Simulation summary

Q: What does RPBE give for Ag self-diffusion in bulk fcc Ag (remark: the same calculation in r2SCAN missed its lab check)?
A: The activation enthalpy of diffusion, including any defect formation enthalpy is 1.18 eV.

Task: estimate the r²SCAN result for Ti diffusion along the coincidence interface of Ru(0001) with Ta-terminated WC-type TaN(0001) (matched at 16:13 surface cells, rotated by 13.9°, TaN strained by 2.2% and 2.2%) (remark: this method missed its lab check; an idealized interface).
Answer: diffusion activation energy along [2-1-10], including any defect formation 3.69 eV, diffusion activation energy along [01-10], including any defect formation 3.69 eV, activation energy difference relative to bulk diffusion, along the easiest direction -1.37 eV and Qgb,min − Q_bulk + E_seg -1.58 eV

Task: estimate the r²SCAN result for Al diffusion along the Σ3(112)[1-10] symmetric tilt GB in bcc Mo (remark: this method missed its lab check).
Answer: diffusion activation energy along [1-10], including any defect formation 4.09 eV, diffusion activation energy along [11-1], including any defect formation 3.86 eV, activation energy difference relative to bulk diffusion, along the easiest direction -0.59 eV and Qgb,min − Q_bulk + E_seg -0.62 eV

Task: estimate the RPBE result for Ag diffusion along the Σ3 (112)[1-10] symmetric tilt grain boundary in fcc Rh (remark: the same calculation in r2SCAN missed its lab check).
Answer: diffusion activation energy along [1-10], including any defect formation 2.23 eV, diffusion activation energy along [11-1], including any defect formation 2.43 eV, activation energy difference relative to bulk diffusion, along the easiest direction -0.97 eV and Qgb,min − Q_bulk + E_seg -1.32 eV

Task: estimate the r²SCAN result for C diffusion along the coincidence interface of Ru(0001) with N-terminated wurtzite AlN(000-1) (matched at 4:3 surface cells, rotated by 30°, AlN strained by 0.5% and 0.5%) (remark: this method missed its lab check; an idealized interface).
Answer: diffusion activation energy along [2-1-10], including any defect formation 1.55 eV, diffusion activation energy along [01-10], including any defect formation 1.55 eV, activation energy difference relative to bulk diffusion, along the easiest direction 0.09 eV and Qgb,min − Q_bulk + E_seg -0.63 eV

Q: What does GGA-PBEsol give for Ti diffusion along the coincidence interface of Cu(111) with Ti-terminated TiN(111) (matched at 4:3 surface cells, rotated by 30°, TiN strained by -2.4% and -2.4%) (remark: the same calculation in r2SCAN missed its lab check; an idealized interface; may depend on the cell's width)?
A: The diffusion activation energy along [-101], including any defect formation is 1.73 eV, the diffusion activation energy along [1-21], including any defect formation is 1.73 eV, the activation energy difference relative to bulk diffusion, along the easiest direction is -0.25 eV and the Qgb,min − Q_bulk + E_seg is -0.38 eV.

Q: What does RPBE give for H diffusion along the coincidence interface of Ru(0001) with β-Si3N4(0001) (matched at 25:3 surface cells, rotated by 30°, Si3N4 strained by 2.6% and 2.6%) (remark: the same calculation in r2SCAN missed its lab check; an idealized interface)?
A: The diffusion activation energy along [2-1-10], including any defect formation is 0.85 eV, the diffusion activation energy along [01-10], including any defect formation is 0.85 eV, the activation energy difference relative to bulk diffusion, along the easiest direction is 0.35 eV and the Qgb,min − Q_bulk + E_seg is -0.27 eV.

Q: What does r²SCAN give for Zn diffusion along the coincidence interface of Ru(0001) with Si-terminated 3C-SiC(111) (matched at 4:3 surface cells, rotated by 30°, SiC strained by 1.4% and 1.4%) (remark: this method missed its lab check; an idealized interface)?
A: The diffusion activation energy along [2-1-10], including any defect formation is 3.64 eV, the diffusion activation energy along [01-10], including any defect formation is 3.64 eV, the activation energy difference relative to bulk diffusion, along the easiest direction is -1.07 eV and the Qgb,min − Q_bulk + E_seg is -1.80 eV.

Task: estimate the RPBE result for boundary diffusion of Th along the Σ5 (001) TGB in face-centered cubic Ir (remark: the same calculation in r2SCAN missed its lab check).
Answer: diffusion activation energy along [310], including any defect formation 4.09 eV, diffusion activation energy along [-130], including any defect formation 4.09 eV, activation energy difference relative to bulk diffusion, along the easiest direction 1.23 eV and Qgb,min − Q_bulk + E_seg -2.02 eV

Task: estimate the r²SCAN result for Re diffusion in bulk bcc W (remark: this method missed its lab check).
Answer: activation enthalpy of diffusion, including any defect formation enthalpy 5.31 eV

Q: What does GGA-PBEsol give for Sc diffusion in bulk hcp Ru (remark: the same calculation in r2SCAN missed its lab check)?
A: The activation enthalpy of diffusion, including any defect formation enthalpy is 5.08 eV.

Task: estimate the r²SCAN result for O diffusion along the Σ17 (410)[001] symmetric tilt grain boundary in fcc Cu (remark: this method missed its lab check).
Answer: diffusion activation energy along [001], including any defect formation 0.43 eV, diffusion activation energy along [1-40], including any defect formation 1.33 eV, activation energy difference relative to bulk diffusion, along the easiest direction -0.17 eV and Qgb,min − Q_bulk + E_seg -1.48 eV

Q: What does RPBE give for C diffusion along the coincidence interface of Cu(111) with Ta-terminated WC-type TaN(0001) (matched at 4:3 surface cells, rotated by 30°, TaN strained by -0.6% and -0.6%) (remark: the same calculation in r2SCAN missed its lab check; an idealized interface; some host atoms leave their sites in the lowest form)?
A: The diffusion activation energy along [-101], including any defect formation is 0.36 eV, the diffusion activation energy along [1-21], including any defect formation is 0.36 eV, the activation energy difference relative to bulk diffusion, along the easiest direction is -0.70 eV and the Qgb,min − Q_bulk + E_seg is -2.74 eV.

Q: What does r²SCAN give for Ti diffusion along the Σ11 (113)[1-10] symmetric tilt grain boundary in fcc Al (remark: this method missed its lab check)?
A: The diffusion activation energy along [1-10], including any defect formation is 1.73 eV and the diffusion activation energy along [33-2], including any defect formation is 2.38 eV.

Task: estimate the GGA-PBEsol result for In diffusion along the Cu(111)/Si-terminated 3C-SiC(111) coincidence interface (matched at 13:9 surface cells, rotated by 13.9°, SiC strained by -1.4% and -1.4%) (remark: the same calculation in r2SCAN missed its lab check; an idealized interface).
Answer: diffusion activation energy along [-101], including any defect formation 1.57 eV, diffusion activation energy along [1-21], including any defect formation 1.57 eV, activation energy difference relative to bulk diffusion, along the easiest direction -0.23 eV and Qgb,min − Q_bulk + E_seg -0.28 eV

Q: What does RPBE give for Ta diffusion along the coincidence interface of Rh(111) with Si-terminated 3C-SiC(111) (matched at 4:3 surface cells, rotated by 30°, SiC strained by 0.7% and 0.7%) (remark: the same calculation in r2SCAN missed its lab check; an idealized interface)?
A: The diffusion activation energy along [-101], including any defect formation is 3.06 eV, the diffusion activation energy along [1-21], including any defect formation is 3.06 eV, the activation energy difference relative to bulk diffusion, along the easiest direction is -0.39 eV and the Qgb,min − Q_bulk + E_seg is -0.51 eV.